First-principles data

With the study of adsorption in HSE06+D4 (starting from r2SCAN's structures), we obtain for Zr$_3$HfO(100) in Pm$\bar{3}$m a H* adsorption energy ΔE$_{ads}$ (hybrid DFT, HSE06+D4) of -1.02 eV.